Task: estimate the PBEsol result for substitutional Mg (Mg_Pt) in Pt (platinum) (1 in 27).
Answer: mean density of states in a window of roughly ±0.4 eV centred on E_F 1.328 states/eV per atom

Q: What does HISS give for Sr₂ZrTaO₆ (space group P-1)?
A: The mean density of states in a window of roughly ±0.4 eV centred on E_F is 0.200 states/eV per atom.

Task: estimate the HSEsol result for the neutral Ge vacancy (V_Ge) in Ge₃Si (space group R-3) (64-atom cell).
Answer: mean density of states in a window of roughly ±0.4 eV centred on E_F 0.122 states/eV per atom

Task: estimate the LDA result for In₃Te₂SeS (space group P-1).
Answer: mean density of states in a window of roughly ±0.4 eV centred on E_F 0.260 states/eV per atom

Q: What does r2SCAN+rVV10 give for ZrTi2TaGe2 (space group P4mm)?
A: The mean density of states in a window of roughly ±0.4 eV centred on E_F is 0.656 states/eV per atom.

Q: What does BEEF-vdW give for NbWCr₂ (space group P4/mmm)?
A: The mean density of states in a window of roughly ±0.4 eV centred on E_F is 0.661 states/eV per atom.

Q: What does r2SCAN+D3(BJ)-ATM+SOC give for a neutral Ca antisite on the Y site (Ca_Y) in CaYSeS (space group R3m) (28-atom cell)?
A: The mean density of states in a window of roughly ±0.4 eV centred on E_F is 0.326 states/eV per atom.

Q: What does optB88-vdW give for Mg₃Pd₃Ga₂ (space group Cmcm)?
A: The mean density of states in a window of roughly ±0.4 eV centred on E_F is 0.345 states/eV per atom.

Task: estimate the optB88-vdW result for NbMoSn2S8 (space group Pmm2).
Answer: mean density of states in a window of roughly ±0.4 eV centred on E_F 0.475 states/eV per atom

Q: What does r2SCAN+SOC give for Cu substituting for Au in Pd2AuGa2 (space group P4/mbm) (1 in 6)?
A: The mean density of states in a window of roughly ±0.4 eV centred on E_F is 0.282 states/eV per atom.

Q: What does SOGGA give for ZrV2N4 (space group Cmcm)?
A: The mean density of states in a window of roughly ±0.4 eV centred on E_F is 0.539 states/eV per atom.

Q: What does vdW-DF3-opt1 give for Co₂RhNiAgAl₅ (space group Amm2)?
A: The mean density of states in a window of roughly ±0.4 eV centred on E_F is 0.414 states/eV per atom.

Task: estimate the r2SCAN result for a neutral Cu vacancy (9-fold site) in LaCu4Ga6 (space group P-6m2) (33-atom cell).
Answer: mean density of states in a window of roughly ±0.4 eV centred on E_F 0.324 states/eV per atom

Q: What does HSE06 give for U₃Bi₄ (space group I-43d)?
A: The mean density of states in a window of roughly ±0.4 eV centred on E_F is 0.608 states/eV per atom, the spin polarisation of the electronic states near the Fermi level is 26.75 % and the max. atomic spin moment m_s is 2.468 μB.
As measured, U3Bi4 (I-43d) has an ordered moment of 1.96 μB (Th3P4 type, for U, U1-4 sites, net moment along [001]).

Q: What does vdW-DF3-opt2 give for a substitutional In impurity at the Co site (In_Co) in PtCoO₂ (space group R-3m) (1 in 7)?
A: The mean density of states in a window of roughly ±0.4 eV centred on E_F is 0.290 states/eV per atom.

Task: estimate the vdW-DF-cx result for Zr₂IrNi₃Si₄ (space group P-4m2).
Answer: mean density of states in a window of roughly ±0.4 eV centred on E_F 0.423 states/eV per atom

Task: estimate the r2SCAN+SOC result for a neutral Nb antisite on the Hf site (Nb_Hf) (next to 2 C and 4 N) in Hf₂Nb₂CN₃ (space group P4/mmm) (32-atom cell).
Answer: mean density of states in a window of roughly ±0.4 eV centred on E_F 0.382 states/eV per atom

Task: estimate the OFR2 result for a substitutional Ti impurity at the Cr site (Ti_Cr) (site 2 of 2) in Cr₂AlC (chromium aluminum carbide) (space group R3m) (1 in 14).
Answer: mean density of states in a window of roughly ±0.4 eV centred on E_F 0.817 states/eV per atom

Task: estimate the HSE06 result for a substitutional Fe impurity at the vanadium site (Fe_V) in CV₂ (space group P-3m1) (1 in 18).
Answer: mean density of states in a window of roughly ±0.4 eV centred on E_F 0.374 states/eV per atom

Q: What does PBEsol give for a neutral Au antisite on the Pt site (Au_Pt) in Ca₂PtAu (space group Fm-3m) (32-atom cell)?
A: The mean density of states in a window of roughly ±0.4 eV centred on E_F is 0.466 states/eV per atom.

Task: estimate the HSE06 result for Ti₃Sn (space group Pm-3m).
Answer: mean density of states in a window of roughly ±0.4 eV centred on E_F 0.896 states/eV per atom

Q: What does OFR2 give for O substituting for N (site 2 of 3) in Hf3Zr4N7 (space group R3) (1 in 14)?
A: The mean density of states in a window of roughly ±0.4 eV centred on E_F is 0.330 states/eV per atom.

Q: What does WC give for a substitutional Rh impurity at the Nb site (Rh_Nb) in L10 NbIr (25% Rh)?
A: The mean density of states in a window of roughly ±0.4 eV centred on E_F is 0.583 states/eV per atom.

Task: estimate the optB88-vdW result for Sc₆PdSi₂ (space group P31m) (remark: doubtful: the cell's symmetry or starting geometry may have kept it from a lower structure).
Answer: mean density of states in a window of roughly ±0.4 eV centred on E_F 1.345 states/eV per atom